First-principles data

compound & symmetry & case & functional & remark & result & measured \\
\hline
Ag$_{3}$Cu$_{3}$Sn$_{2}$ & No. 6 & - & PBE & - & lattice constant a 4.944 Å; lattice parameter b 4.498 Å; cell parameter along the c axis 6.180 Å; ρ 9.085 g/cm3; average nearest-neighbour interatomic distance 2.733 Å; cell angle beta (conventional cell) 91.44 degrees & - \\
germanium carbide & No. 156 & (0001) plane strained biaxially by -4.5%, remaining dimensions unchanged & PBEsol & - & total energy per atom referenced to zero strain 84.50 meV atom⁻¹; direction-averaged in-plane stress σ$_{ip}$ (positive for tension) -27.96 GPa & - \\
WCrO$_{6}$ & No. 35 & - & PBE & - & enthalpy of formation -1.80 eV atom⁻¹ & - \\
BaSrRu$_{2}$O$_{6}$ & No. 123 & -1.5% isotropic strain within the (100) plane & MACE-MPA-0 (machine-learned potential) & - & volume 12.9 Å³/atom & - \\
Cd$_{2}$SSe & No. 166 & - & PBE & - & volume 22.3 Å³/atom & - \\
KSn$_{3}$P$_{3}$ & No. 62 & ε_[010] = -3.6%, uniaxial & PBE & - & volume 29.3 Å³/atom & - \\
InGa$_{3}$P$_{3}$Sb & No. 25 & ε_[100] = +2.4%, uniaxial & optB88-vdW & - & volume 25.0 Å³/atom & - \\
Hg$_{2}$BeSTe$_{2}$ & No. 44 & - & PBEsol & - & ρ 7.196 g/cm3; average nearest-neighbour interatomic distance 2.522 Å; lattice constant a 4.132 Å; lattice parameter b 4.247 Å; cell parameter along the c axis 18.34 Å; average of the 4 shortest interatomic distances from the Be site 2.370 Å & - \\
cubic BAs & F-43m & - & r2SCAN & - & B$_{0}$ 142 GPa & bulk modulus = 142 GPa (cubic, single crystal) \\
Ti$_{3}$VSi$_{4}$ & No. 6 & at 10 gigapascals & PBEsol & - & distance from Ti to its farthest first-shell neighbor 2.679 Å; volume change -5.378 % & - \\
filled skutterudite LaRu4As12 & Im-3 & - & PBEsol & doubtful & electronic density of states near the Fermi level (within about 0.4 eV) 0.257 states/eV per atom & - \\
Si5GeSb8 & Pm & - & PET-OMAD-S (machine-learned potential) & without LO-TO splitting & highest-frequency Γ mode without LO–TO splitting 338 cm-1 & - \\
AgCuAl & No. 160 & - & LDA & - & ⟨v$_{F}$⟩ 9.599 10⁵ m/s & - \\
NbW3Se8 & Pm & - & rev-vdW-DF2 & - & electronic density of states near the Fermi level (within about 0.4 eV) 0.360 states/eV per atom & - \\
Dy$_{2}$IrNi & No. 225 & - & PET-OMat-S (machine-learned potential) & - & volume 19.7 Å³/atom & - \\
anhydrite (calcium sulphate) & - & (001) plane strained biaxially by -2.4%, remaining dimensions unchanged & HSE06@PBE & - & calculated VBM–CBM gap 8.35 eV & - \\